Computed values

Within DFT (PBEsol), PuOs2Si2 (I4/mmm) is found to have a net magnetic moment of 0.99 μB/atom.

BaCu3O4 (Cmmm) (+0.75% uniaxial strain along [001]) was studied in DFT (PBEsol) (remark: doubtful), where its net magnetic moment equals 0.05 μB/atom.